Calculations on a nanosheet of NiTa2S6 with r2SCAN meta-GGA yield a lattice constant a of 3.290 Å, a lattice constant b of 17.71 Å and a height between the outermost atoms of 3.519 Å.

Calculations on an As substitutional on Al in 413 MAX phase Ti4AlN3 (doped with 25% arsenic) with HSE06 hybrid DFT yield a theoretical gap between filled and empty levels of 0.000 eV.